Computed values

Q: What does r2SCAN molecular dynamics give for one impact of a neutral 25 eV Cl atom on rearranged form of bare β-Si3N4(0001) (incident along the normal, aimed at a point 0.1 Å from the highest Si atom, on a line that passes 0.10 Å from Si 0.6 Å below the top and 1.66 Å from N at the top, slab at 0 K, depths below the host's highest atom, negative above it) (remark: one trajectory, not a mean)?
A: The kinetic energy of the slab (at 0.8 fs) is 0.00 eV, the kinetic energy of the slab (at 6.1 fs) is 0.01 eV, the kinetic energy of the slab (at 11.5 fs) is 0.06 eV, the kinetic energy of the slab (at 16.8 fs) is 0.23 eV, the kinetic energy of the slab (at 22.3 fs) is 4.73 eV and the kinetic energy of the slab (at 29.6 fs) is 15.76 eV.

Q: What does RPBE-D3//r2SCAN+rVV10 give for HBr adsorbed on GaN(10-10), with one OH on each top Ga and one H on each top N (coverage 1.01 per nm², intact) (remark: not checked against measurements; at best metastable, as a reacted form is lower in r2SCAN+rVV10)?
A: The adsorption energy (negative if bound) is -0.28 eV.

Task: estimate the rev-vdW-DF2 result for an ordered monolayer of the phosphonic acid C6H6F9O3P (R-PO(OH)2 → RPO3H* + ½ H2, R = 1H,1H,2H,2H-perfluorohexyl) on adsorbate-free Al(111) surface (coverage 3.63 molecules nm⁻², 1 per surface cell) (remark: this kind of calculation missed its lab check).
Answer: monolayer thickness (from the uncoated surface's top atom to the molecules', not counting H) 10.5 Å

Q: What does r2SCAN meta-GGA give for the F-O pair (both atoms off-center substitutionals on Ni sites) in cubic NiAl (space group Pm3̄m, cubic) (CsCl-type structure, 108-site supercell) (remark: not checked against measurements; may include binding to the vacancies beside the guests; the two sharing one site, which wasn't tried, may be lower; the interaction reaches far, so further shells and periodic images may matter)?
A: The binding energy (of the most stable configuration found, positive if they attract) is 1.189 eV.

Task: estimate the r2SCAN+rVV10 + harmonic transition-state theory on rescaled rev-vdW-DF2 geometries and vibrations result for N out-diffusion at the Si/Ti-terminated TiSi(210) surface (axes b < c < a, the most weakly bound atom of an adsorbed layer of 5.1 N atoms/nm² (5 per cell), with the others left on the surface, from its most stable site up to 2.15 Å deep to that on the surface) (remark: not checked against measurements).
Answer: log10 of the rate constant in s⁻¹ (200 °C) 3.8, log10 of the rate constant in s⁻¹ (300 °C) 5.4 and log10 of the rate constant in s⁻¹ (400 °C) 6.5

Q: What does PBEsol on HSE06 geometries give for F on O's site next to Hf on Al's site in θ-Al2O3 (space group C2/m) (charge -1, spin 1/2, on the O site with 3 Al at a mean 1.83 Å and the Al site with 6 O at a mean 1.93 Å, about C1 symmetry)?
A: The net spin on all the Al atoms is 0.30 electrons, the net spin on all the F atoms is 0.05 electrons, the net spin on all the Hf atoms is 0.41 electrons and the net spin on all the O atoms is 0.24 electrons.

Q: What does HSE06 hybrid DFT give for an O atom (bonded to 1 H at 0.99 Å and 2 In at 2.26 to 2.30 Å; bonded to the added H; 4.5 Å into the bixbyite In2O3 from the interface) at Mg on In's site with added H (charge 0; 3.8 Å into the bixbyite In2O3 from the interface) in a stack of non-crystalline Al₂O₃ on (001)-oriented In₂O₃ in the bixbyite structure (remark: one small model of the interface)?
A: The intrinsic-atomic-orbital (IAO) charge of O (ground state) is -0.84 e.

Q: What does HISS give for Cl_O in amorphous In-Ga-Zn-O (In:Ga:Zn = 2:1:2) (site mean) (remark: a learned potential made the glass; not checked against measurements; a lower hop is often missed; one hop doesn't show how mobile it is; the sites that gave a value needn't be typical)?
A: The lowest single-hop barrier (charge +1, Cl moves to another place) is 1.35 eV.

Task: estimate the binary-encounter-Bethe (BEB) theory on Hartree-Fock orbitals with an ωB97M-V threshold result for gaseous Ge(CH2SiMe3)Cl3 (name: trichloro(trimethylsilylmethyl)germane) (remark: this method missed its lab check).
Answer: peak total electron-impact ionization cross section 25.5 Å²

Q: What does r2SCAN+rVV10 give for the band of the Si-H stretch of SiH bonded to three Si (one mode per cell) at the reacting site before the step Cl* + H* → HCl(g) (at the two atoms of one dimer (Si-Cl and Si-H)) on otherwise unpassivated Si(001)-2×1 surface (2.4 nm² per periodic cell) (remark: not checked against measurements)?
A: The infrared intensity (per cell, field normal to the surface) is 12 km/mol.

Q: What does optB88-vdW//rev-vdW-DF2 give for SiH2CH3 adsorbed on Si-terminated CoSi2(111) precovered with 2.7 Me-amd per nm² (1.49 nm² cell, Me-amd: N,N'-dimethylacetamidinate) (remark: the same calculation in rev-vdW-DF2 missed its lab check on clean surfaces; an adsorbed state may be short-lived; the layer has a lower arrangement that the search missed; the clean surface's cell may differ in width)?
A: The change in adsorption energy from the clean surface (positive if weaker) is -0.19 eV.

Q: What does r2SCAN+rVV10 give for the reaction Si-O + CH3OH → Si-OCH3 + H-O of one molecule with one Si-O bond in a-HfSiO₄ (at one 1.6 Å bond of the attacked SiO4 unit, selected for low transition-state energy, the leaving O bridging 1 Si and 1 Hf at an angle of 151°) (remark: this method missed its lab check on reaction energies; a learned potential made the glass; other bonds change too; the search is unsure in glasses with a metal; the attacked bond doesn't fully break)?
A: The reaction energy (from the free gas and the empty glass, negative if favourable) is -0.43 eV.

Task: estimate the HSE06 hybrid DFT result for the In(Hf)–Cuᵢ complex in monoclinic HfO₂ (space group P2₁/c, monoclinic) (charge +1, spin 1/2, about C1 symmetry, nucleus: O with 1 Cu at 1.93 Å and 3 Hf at 2.15 to 2.21 Å, 1.93 Å from the atom with the most spin).
Answer: isotropic ¹⁷O hyperfine coupling a -40.5 MHz, axial ¹⁷O hyperfine coupling b (A∥ = a + 2b) -15.8 MHz, quadrupole coupling eQVzz/h of ¹⁷O -3.13 MHz, field-gradient asymmetry η 0.88, net spin on the atom (in its Voronoi cell) 0.086 electrons and net s spin on the atom (in its PAW sphere) 0.005 electrons

Task: estimate the r2SCAN with semicore states result for a Ga atom (bonded to 5 O at 1.89 to 2.01 Å) in amorphous oxide of In and Ga in the atomic ratio 1:5 (quenched sample no. 3, free of defects) (remark: such values missed their lab check; a learned potential made the glass).
Answer: quadrupole coupling C_Q of ⁷¹Ga 19.5 MHz

Q: What does TASK on r2SCAN geometries give for aluminum-doped cubic ZnS (space group F-43m), 1.56% Zn-site substitution, 4.0×10²⁰ cm⁻³ (periodic neutral impurities, r2SCAN lattice of the undoped host, spin-orbit coupling neglected) (remark: the same calculation in HSE06 missed its lab check)?
A: The Fermi level above the valence band edge is 4.427 eV, the rise of the absorption edge is 0.670 eV, the optical effective mass of the electrons is 0.400 m_e and the unscreened plasma energy is 1.17 eV.

Q: What does RPBE on rescaled r2SCAN geometries give for the point defect Sᵢ in orthorhombic TiSi₂ (space group Cmcm, orthorhombic) (preferred site, S from H₂S with H₂ evolution) (remark: not checked against measurements)?
A: The solution energy (without zero-point energy) is 4.95 eV and the solution energy (with zero-point energy from r2SCAN) is 4.89 eV.

Task: estimate the r2SCAN + Kubo-Greenwood on PBEsol geometries result for a random distribution of Ge on the Rh sublattice of cubic Rh (space group Fm3̄m, cubic) (concentration of 5.8 per 100 host sites, no thermal vibrations, isotropic average).
Answer: residual resistivity 21.0 μΩ cm and residual resistivity per defect concentration 3.6 μΩ cm per % of sites

Task: estimate the rev-vdW-DF2 result for NH* + * → H* + N* on Pt(111), with * a surface site (remark: not checked against measurements).
Answer: reaction energy (each species adsorbed separately) 0.35 eV

Task: estimate the LAK on r2SCAN geometries result for an O atom (bonded to 4 In; 2.72 Å from the defect) at interstitial H (charge +1; as a hydroxyl; nearest metals In at 2.6 Å, In at 2.6 Å, In at 2.9 Å, In at 3.4 Å and In at 3.5 Å) in amorphous oxide of In and Zn in the atomic ratio 2:1 (remark: such values missed their lab check; a learned potential made the glass).
Answer: quadrupole coupling C_Q of ¹⁷O 2.93 MHz

Task: estimate the r2SCAN molecular dynamics result for one impact of a neutral 25 eV Ar atom on SiO₂(101) (α-cristobalite), 4.9 nm⁻² single silanols + 2.5 nm⁻² added HCl (incident along the normal, on a line that passes 1.64 Å from O 0.3 Å below the top and 1.97 Å from H at the top, slab at 0 K) (remark: the total energy wasn't well conserved; one trajectory, not a mean).
Answer: kinetic energy of the atoms that stay (at the run's end, after 584 fs) 3.27 eV, gain in potential energy (at the run's end, after 584 fs) 3.56 eV and energy carried off by the damping that stands for the surrounding solid (at the run's end, after 584 fs) 18.59 eV

Q: What does HSE06 hybrid DFT give for the point defect Mn(Al) in wurtzite AlN (charge +1, spin 3/2, about Cs symmetry, nucleus: Al with 4 N at 1.87 to 1.94 Å, 3.11 Å from the atom with the most spin, mean of 2 alike)?
A: The quadrupole coupling eQVzz/h of ²⁷Al is 4.57 MHz, the field-gradient asymmetry η is 0.69, the net spin on the atom (in its Voronoi cell) is 0.007 electrons, the net s spin on the atom (in its PAW sphere) is 0.002 electrons, the net p spin on the atom (in its PAW sphere) is 0.004 electrons and the net d spin on the atom (in its PAW sphere) is 0.001 electrons.

Task: estimate the r2SCAN meta-GGA result for an In atom (with a share of the trapped electrons; neighbours O at 2.18, 2.24, 2.30 and 2.30 Å; nearest metal Zn at 3.05 Å; 1.75 Å from the defect) at an O vacancy (charge 0; the missing O was bonded to 2 In and 1 Zn; nearest metals In at 1.7 Å, In at 2.2 Å, Zn at 2.4 Å, In at 3.0 Å and In at 3.1 Å) in a-InGaZnO (In:Ga:Zn = 2:1:3) (remark: not checked against measurements; a learned potential made the glass; with the core hole its sign may differ).
Answer: initial-state In 1s binding-energy shift (relative to its element's mean in the defect-free film) 0.40 eV and initial-state In 1s binding-energy shift (relative to the same atom without the defect) 0.30 eV

Task: estimate the ωB97M-V without VV10//ωB97X-D3(BJ) result for gaseous TiH(iPr)3 (name: hydridotriisopropyltitanium) (remark: not checked against measurements).
Answer: mean static electronic polarizability 23.9 Å³

Task: estimate the r2SCAN with HSE06 band edges result for the point defect Nᵢ in rutile (TiO₂) (remark: a lower state may be missing; a charge may not be stable; a further charge may be stable).
Answer: highest stable charge 5 e

Task: estimate the DFT (PBEsol) result for a Cr monomer on Pd(100) (remark: the same calculation in r2SCAN+rVV10 missed its lab check on barriers).
Answer: hopping diffusion barrier in the easiest direction 0.884 eV and barrier for exchange with a surface atom 0.368 eV

Task: estimate the HSE06 hybrid DFT result for a near-interface P–H complex (P on the Si site) in HfSiO₄/Si(001) (distance from interface 1 3.2 Å, within Si, upper (001) face adjoining HfSiO₄) (remark: one site in one model; its depth differs with its charge; not checked against measurements).
Answer: passivation reaction energy (negative if exothermic) exchanging atoms with H2 molecules (Fermi level at mid-gap of Si) 0.35 eV

Q: What does PBEsol ΔSCF on r2SCAN+rVV10 geometries give for an O atom (bonded to H and C; donating an H bond to O) of intact adsorbed hexafluoroacetylacetone (enol) on ZnO(101̄0) (wurtzite), fluorinated, 11.9 F per square nanometre (adsorbed at an areal density of 0.75/nm²) (remark: not checked against measurements; the surface is metastable, as it has a lower form; at best metastable, as a reacted form is lower; a bond of the surface opens; less sure, as electrons probably drifted into a level that the hole pulls down)?
A: The core-level O 1s binding-energy shift (relative to O bonded to H and C in gaseous Hhfac) is 0.26 eV.

Task: estimate the r2SCAN meta-GGA result for TaSi2 (space group P6222) (C40 structure, in tension along [2-1-10], other stresses relaxed).
Answer: strain energy (at 1% tensile strain) 1.5 meV/atom, strain energy (at 2.5% tensile strain) 9.4 meV/atom, strain energy (at 5% tensile strain) 35.1 meV/atom, strain energy (at 7.5% tensile strain) 73.9 meV/atom, strain energy (at 10% tensile strain) 122.8 meV/atom and strain energy (at 12.5% tensile strain) 179.1 meV/atom

Q: What does a mean-field microkinetic model on rev-vdW-DF2 (worse than guessing on published processes) give for NiSi deposited by thermal ALD on Ni/Si-terminated NiSi(111), Ni(iPr-amd)2 then SiH₂Cl₂ (doses: 10 Pa for 2 s then 100 Pa for 10 s, with 5 s purges, iPr-amd: N,N'-diisopropylacetamidinate) (remark: this model missed its lab check; growth from the precursor alone may be false; the precursor already loosens a ligand as it lands; the model has no sink for the precursor's carbon, so any that stays limits growth; some by-products' volatility is assumed; no growth of NiSi, with solid C favoured; that may be false, as this functional puts deposition too far uphill)?
A: The net Ni growth per cycle (400 °C) is 0.036 atoms/nm².

Q: What does r2SCAN+rVV10 give for the band of the bend of GeH bonded to three Si (2 modes per cell) at the reacting site after the step O-H* + MoO2Cl2 → O-MoO2Cl* + HCl on Si₀.₅Ge₀.₅(100) with every dimer's Si capped by OH and its Ge by H, the OH groups on alternate sides of the row (1.2 nm² per periodic cell) (remark: one random arrangement of the alloy; the product may have lower forms)?
A: The harmonic wavenumber (intensity-weighted mean) is 565 cm-1 and the harmonic wavenumber with D in place of H is 428 cm-1.

Q: What does rev-vdW-DF2 give for the Mo adatom on F-precovered, Si-terminated Mo₃Si(110) (5.9 F/nm²) (slab cell with a surface area of 1.35 nm²)?
A: The shortest bond from adsorbate Mo to surface Mo is 2.25 Å and the shortest bond from adsorbate Mo to surface Si is 2.80 Å.

Q: What does DFT-LDA give for perovskite SrZrO3 with 2 Bi for Sr and 1 Sr vacancy in 8 formula units (lowest arrangement found, stress-free, space group Pm, pseudocubic axes a ≤ b ≤ c, single domain at 0 K and fixed strain) (remark: not checked against measurements; the cell is polar, so this may be a frozen ferroelectric's response)?
A: The permittivity between fields of ±1 MV/cm (along a) is 46.1, the polarization induced by 1 MV/cm (along a) is 3.99 μC/cm² and the energy density stored at 1 MV/cm (along a) is 1.99 J/cm³.